{"compound": "La2Ag4ZnIn3 intermetallic", "space_group": "No. 38", "method": "GGA-PBEsol", "density ρ [g cm⁻³]": 8.098, "average nearest-neighbor distance [Å]": 2.767, "a-axis lattice constant [Å]": 6.575, "b lattice parameter [Å]": 6.686, "c-axis lattice parameter [Å]": 10.44, "average bond length from Zn to its 5 closest atoms [Å]": 2.553}
{"compound": "silver titanium tin carbide AgTi4SnC2", "space_group": "No. 187", "method": "r²SCAN", "density ρ [g cm⁻³]": 6.322, "average nearest-neighbor distance [Å]": 2.328, "a-axis lattice constant [Å]": 3.105, "c-axis lattice parameter [Å]": 13.90, "mean distance d_avg of the 12 nearest atoms from the Ag site [Å]": 3.028}